Simulation summary

Q: What does r²SCAN give for hydrogen interstitial in low-density a-InGaZnO4 with a density of 5.53 g cm⁻³ (Δμ = 0 relative to ½H2, EF = CBM, sample 2 with 168 atoms) (remark: a learned potential made the glass; not checked against measurements)?
A: The formation energy E^f[X^q] of the lowest-energy site, q = +1 is -1.22 eV and the lowest formation energy over sites at charge -1, considering only hydride configurations at -1 is 0.84 eV.